Calculations on a (010)-oriented film of Ca2PtP (about 9 Å thick (on the ordered crystal's own axes), with Sr for the outermost Ca) with DFT-PBEsol yield a mean nearest-neighbour distance of 2.682 Å, a thickness d from the bottommost to the topmost atom of 6.916 Å and a substituent–host nearest-neighbor distance in the film of 3.000 Å.
With rMS-RPBEl, we obtain for Ga2Al3AsSb4(010) surface in Cm, monoclinic (6.4 Å film) an ionization potential of 4.9 eV.